* bare Ta(110) following chlorine adsorption, 6.5 × 10¹⁴ cm⁻² Cl added, 0.92 nm² cell: r2SCAN+rVV10 (remark: this method missed its lab check on level shifts) work function 4.11 eV, change in work function from the unmodified surface -0.83 eV
* adlayer of acac on Al-terminated Ni2Al3(10-11), 1.21 nm² cell, acac: acetylacetonate: rev-vdW-DF2 work function (0.8 per nm²) 3.47 eV, mean Bader charge per adsorbate (0.8 per nm²) -2.54 e, work function (1.7 per nm²) 3.24 eV, mean Bader charge per adsorbate (1.7 per nm²) -2.55 e, work function (2.5 per nm²) 2.99 eV, mean Bader charge per adsorbate (2.5 per nm²) -2.59 e
* scandium trialuminide (Pm-3m), free-standing wire, 2.03 nm across and running along [110],, 110 atoms per repeat, as Al82Sc28: RPBE on rescaled r2SCAN geometries (remark: this method missed its lab check on elements' work functions) work function 3.89 eV
* a rearranged form of bare C54-TiSi2(001), after adsorbing 3.8 N per nm², 1.57 nm² cell: rev-vdW-DF2//r2SCAN+rVV10 (remark: a rebuilt layer, which a real surface needn't reach) work function 4.71 eV, change in work function from the unmodified surface 0.13 eV
* initially bare ZrN(100), after replacing 1.2 N per nm² by 3 Cl each, 0.84 nm² cell: r2SCAN+rVV10 work function 4.49 eV, change in work function from the unmodified surface 2.20 eV
* Pd2Al3 intermetallic (P-3m1), free-standing wire, 1.03 nm across and running along [10-10],, 38 atoms per repeat, as Al22Pd16: RPBE on rescaled r2SCAN geometries (remark: this method missed its lab check on elements' work functions) work function 4.23 eV
* (010)-oriented NiSi (Pnma axes, b shortest) with 7.1 sulfur atoms per square nanometer adsorbed on its previously bare surface, 1.13 nm² cell: RPBE//r2SCAN+rVV10 (remark: a rebuilt layer, which a real surface needn't reach; the starting surface has a lower form) work function 4.85 eV, change in work function from the unmodified surface 0.30 eV
* initially bare Mo(211), after adsorbing 1.0 N per nm², 0.97 nm² cell: RPBE//r2SCAN+rVV10 (remark: r2SCAN+rVV10 missed its lab check on level shifts; r2SCAN+rVV10's magnetism here may be an artefact) work function 4.02 eV, change in work function from the unmodified surface 0.09 eV
* V adatom on free-standing O-doped 1H-TaS2 monolayer (one upper-face S replaced by O), where it lands from above, in a periodic sheet of 48 atoms: rev-vdW-DF2 work function (on the atom's side) 5.54 eV
* Pt2Al3 intermetallic (P-3m1), free-standing wire, 0.58 nm across and running along [2-1-10],, 7 atoms per repeat, as Al4Pt3: PBEsol on rescaled r2SCAN geometries (remark: this method missed its lab check on elements' work functions) work function 4.46 eV
* molybdenum phosphide (P-6m2), suspended (0001)-oriented film, 3.02 nm in thickness,, 19 atomic layers, both faces Mo-terminated, with 5.5 H atoms/nm² adsorbed in an ordered layer on the top face: PBEsol on rescaled r2SCAN geometries (remark: this method missed its lab check on elements' work functions) work function (mean of the top and bottom faces) 4.24 eV
* layer of Ir adatoms on the Ir(100) surface, 1.19 nm² cell: rev-vdW-DF2 (remark: lies above a mixture of thinner and denser layers in rev-vdW-DF2) work function (2.5 per nm²) 5.41 eV, mean Bader charge per adsorbate (2.5 per nm²) -0.09 e, work function (5.0 per nm²) 5.46 eV, mean Bader charge per adsorbate (5.0 per nm²) -0.08 e, work function (7.6 per nm²) 5.48 eV, mean Bader charge per adsorbate (7.6 per nm²) -0.08 e
* diplatinum silicide (I4/mmm), suspended (112)-oriented film, 1.83 nm in thickness,, 9 atomic layers: r2SCAN (remark: this method missed its lab check on elements' work functions) work function 5.27 eV
* dinickel silicide (Pnma), free-standing wire, 0.64 nm across and running along [100],, 15 atoms per repeat, as Ni10Si5: RPBE on rescaled r2SCAN geometries (remark: this method missed its lab check on elements' work functions; partly reconstructed from the ideal cut) work function 4.56 eV
* titanium (P63/mmc), free-standing wire, 0.59 nm across and running along [10-10],, 8 atoms per repeat: PBEsol on rescaled r2SCAN geometries (remark: this method missed its lab check on elements' work functions; partly reconstructed from the ideal cut) work function 3.37 eV
* Al3Ir (P63/mmc), free-standing 0.98 nm diameter [0001] nanowire, 38 atoms per repeat, as Al28Ir10: RPBE on rescaled r2SCAN geometries (remark: this method missed its lab check on elements' work functions; partly reconstructed from the ideal cut; run without spin, though it may be magnetic) work function 4.28 eV
* OsAl intermetallic (Pm-3m), free-standing wire, 0.59 nm across and running along [100],, 6 atoms per repeat, as Al3Os3: r2SCAN (remark: this method missed its lab check on elements' work functions; magnetic here, unlike the bulk, perhaps spuriously) work function 4.24 eV
* tantalum monocarbide (Fm-3m), free-standing wire, 0.44 nm across and running along [100],, 6 atoms per repeat, as Ta3C3: RPBE on rescaled r2SCAN geometries (remark: this method missed its lab check on elements' work functions) work function 3.72 eV
* initially bare Ag(100), after adsorbing 24.1 F per nm², 1.33 nm² cell: rev-vdW-DF2//r2SCAN+rVV10 (remark: a rebuilt layer, which a real surface needn't reach; r2SCAN+rVV10 missed its lab check on level shifts) work function 5.56 eV, change in work function from the unmodified surface 1.03 eV
* W(110) with 7.1 × 10¹⁴ Cl atoms/cm² adsorbed onto its 0.5 ML (2×1) phase of threefold-hollow O, 1.13 nm² cell: RPBE//r2SCAN+rVV10 (remark: a rebuilt layer, which a real surface needn't reach; r2SCAN+rVV10 missed its lab check on level shifts) work function 4.53 eV, change in work function from the unmodified surface -0.32 eV
* initially bare RuAl(110), after adsorbing 12.0 Cl per nm², 1.00 nm² cell: RPBE//r2SCAN+rVV10 (remark: a rebuilt layer, which a real surface needn't reach; r2SCAN+rVV10 missed its lab check on level shifts; r2SCAN+rVV10's magnetism here may be an artefact) work function 5.15 eV, change in work function from the unmodified surface 0.57 eV